Computed values

crystal; space group; system; method; remark; result; measured
ordered Cd0.5Zn0.5Se; P3m1; S_Se (next to 1 Cd and 3 Zn), 1 of 18 replaced; LDA; -; "length of lattice vector a 4.061 Å; c-axis lattice parameter 6.739 Å; average bond length at the dopant site (4 nearest neighbors) 2.398 Å; ΔV_atom/V_atom -0.785 %"; -
ThCo2Si2 (thorium cobalt silicide); I4/mmm; (100) surface, 8.0 Å thick film; rVV10; -; net magnetic moment μ 0.0 μ_B/atom; -
MgCdSi2As4; I-4; Sn substituting for As, 1 in 20; r²SCAN; -; substitutional energy 1.9 eV; -
SrCo2P2; I4/mmm; (101) surface, 3.5 Å film; r²SCAN; -; vacuum work function 4.4 eV; -
SnSiGe2O8; P2; -; rigid-ion Morse (force field); -; θD from the mean sound velocity 646.5 K; -
FeCo4; I4/mmm; (110) surface, 3.5 Å film; GGA-PBEsol; -; "mean nearest-neighbor separation 2.338 Å; slab thickness between the outermost nuclei 1.866 Å; smallest interatomic separation 2.315 Å"; -
β-FeB; Pnma; (001) surface, 7.9 Å film; GGA-PBE; -; "density of electronic states g(E) within roughly 0.2 eV on either side of the Fermi level 0.651 states/eV per atom; spin polarization near the Fermi level -38.80 %; largest atomic spin magnetic moment 1.896 μB"; -
ZrHfN2; P4/mmm; (110) surface, 6.8 Å film; PET-OMAD-S (machine-learned potential); -; surface formation energy 1.4 J m⁻²; -
Al5GaN6 (aluminum gallium nitride); -; slab model of the (10-10) surface, t_film ≈ 9 Å, surface ∥ parent {11-20}_hex; GGA-PBEsol; -; "length of lattice vector a 5.025 Å; unit cell dimension b 5.410 Å; mean nearest-neighbor separation 1.848 Å; out-of-plane distance between the outermost atoms 7.917 Å"; -
TiMoN; I41md; (110) surface, 7.4 Å film; optB88-vdW; doubtful: it includes the strain energy of another functional's geometry; surface formation energy 3.0 J m⁻²; -
ScHf3; P63/mmc; -; GGA-PBE; -; mean atomic volume 23 Å³/atom; -
Cs9K3In2As6 (cesium potassium indium arsenide); Pm; -; GGA-PBE; -; "average distance d_avg from Cs to the 11 nearest atoms 3.997 Å; average distance d_avg from K to the 11 nearest atoms 3.935 Å"; -
intermetallic Mn2PdNi; -; slab model of the (110) surface, film thickness ~8 Å, plane indexed on the ordered lattice, Co replacing the outermost Mn atoms; r²SCAN; -; "density of electronic states g(E) within roughly 0.2 eV on either side of the Fermi level 0.604 states/eV per atom; spin polarization near the Fermi level -43.13 %; largest atomic spin magnetic moment 3.725 μB"; -
ZrNi4As2 (zirconium nickel arsenide); P42/mnm; -; LDA; -; density of electronic states g(E) within roughly 0.4 eV on either side of the Fermi level 0.730 states/eV per atom; -
BeTa2; I4/mcm; -; GGA-PBEsol; -; mean atomic volume 14 Å³/atom; -
BaSrTi2O6 (barium strontium titanium oxide); Pm; Fe_Ti, 1 of 8 replaced; HSE; doubtful; calculated maximum gap around the Fermi energy 2.402 eV; Ba0.5Sr0.5TiO3 (alloy, Pm-3m): optical gap 3.05 eV (film, spin-coated at 5500 rpm on Si(100), annealed 850 C, reflectance Tauc plot)